formula & space group & method & theoretical E_gap [eV] \\
\hline
C9H7Bi3 & P-1 & HSE06+D3(BJ) & 0.00 \\
orthorhombic Ge2H6O2S & Cmcm & r2SCAN+D3(BJ) & 3.40 \\